Computed values

compound	symmetry	case	functional	remark	result
aluminum niobate	#30	ε_biax = -2.25% in the (100) plane	DFT-r2SCAN	without LO-TO splitting	highest optical phonon frequency at Γ 917 1/cm
TiNbSiGe	Pmm2	+2% biaxial strain in the (001) plane	r2SCAN+rVV10	-	density of states within about 0.2 eV of the Fermi energy 0.511 states/eV per atom